Formula & Space group & Method & Remark & Result \\
\hline
C$_{16}$H$_{16}$N$_2$O$_4$ & P$\bar{1}$, triclinic & r2SCAN & doubtful: it includes the strain energy of another functional's geometry & E$_f$ -0.26 eV per atom \\
Ba3SnO5 & P-43m & LDA & doubtful: it includes the strain energy of another functional's geometry & E$_f$ -2.55 eV per atom \\
Y$_4$CdAuZn$_2$ intermetallic & Pmm2, orthorhombic & SOGGA & - & DOS within ~0.2 eV of E$_F$ 0.895 states/eV per atom \\
Ni$_4$Se (nickel selenide) & P$\bar{4}$2$_1$c, tetragonal & SevenNet-0 (machine-learned potential) & - & V/N 12.3 Å³/atom \\